r²SCAN gives NbVO5 (space group C2/m) a theoretical density of 4.53 g/cc, a ΔE vs. competing phases of 87 meV per atom and an atomisation energy per atom of 6.25 eV/atom.

r2SCAN+U predicts that MnInO3 (space group P6_3cm) has a theoretical density of 6.24 g/cc and a ΔE vs. competing phases of 0 meV per atom.

r2SCAN+U gives Ru2VO6 (space group P21/c) a theoretical density of 6.29 g/cc, a ΔE vs. competing phases of 3 meV per atom and a D(EF) of 0.24 per eV per atom.

r²SCAN predicts that Ca2Ru3O8 (space group C2/m) has a theoretical density of 5.11 g/cc, a ΔE vs. competing phases of 35 meV per atom and an atomisation energy per atom of 5.36 eV/atom.

r2SCAN+U predicts that HfTi3O5 (space group P3) has a theoretical density of 6.45 g/cc, a ΔE vs. competing phases of 165 meV per atom and a D(EF) of 0.10 per eV per atom.

GGA-PBEsol predicts that SrSn2Sb2As4 (space group P-3m1) has a theoretical density of 6.13 g/cc and a ΔE vs. competing phases of 14 meV per atom.

r²SCAN gives Cu2ZnO2 (space group P21212) a theoretical density of 5.96 g/cc, a ΔE vs. competing phases of 59 meV per atom, an atomisation energy per atom of 3.89 eV/atom and a D(EF) of 0.02 per eV per atom.

r2SCAN+rVV10 gives Ag2RhSiSe5 (space group I4/mmm) a theoretical density of 5.66 g/cc, a ΔE vs. competing phases of 267 meV per atom, an atomisation energy per atom of 3.52 eV/atom and a D(EF) of 0.46 per eV per atom.

r2SCAN+rVV10 gives La2WO5(O2) (space group P3) a theoretical density of 7.31 g/cc, a ΔE vs. competing phases of 55 meV per atom and an atomisation energy per atom of 6.62 eV/atom.

r2SCAN+U predicts that Ni3TiO5 (space group P2_1/c) has a theoretical density of 5.56 g/cc and a ΔE vs. competing phases of 29 meV per atom.

r²SCAN predicts that CrVO(PO4) (space group C2/c) has a theoretical density of 4.06 g/cc, a ΔE vs. competing phases of 12 meV per atom and an atomisation energy per atom of 5.67 eV/atom.

r²SCAN predicts that W2Ni3Si Laves phase has a theoretical density of 13.17 g/cc, an atomisation energy per atom of 6.06 eV/atom and a D(EF) of 0.66 per eV per atom.

r²SCAN predicts that TiGe2 (space group Cmcm) has a theoretical density of 6.65 g/cc, an atomisation energy per atom of 4.55 eV/atom and a D(EF) of 0.261 per eV per atom. Measurements on TiGe2 (TiSi2 type, Fddd) find a density of 6.69 g/cm³ (X-ray).

r²SCAN gives Mn2WN3 (space group Cm) a theoretical density of 7.52 g/cc, a ΔE vs. competing phases of 66 meV per atom and an atomisation energy per atom of 5.35 eV/atom.

r2SCAN+U gives NiGaO3 (space group Imma) a theoretical density of 5.80 g/cc, a ΔE vs. competing phases of 125 meV per atom and a D(EF) of 0.21 per eV per atom.

r²SCAN predicts that TcTe2O6 (space group P-42_1m) has a theoretical density of 5.57 g/cc, a ΔE vs. competing phases of 45 meV per atom and an atomisation energy per atom of 4.31 eV/atom.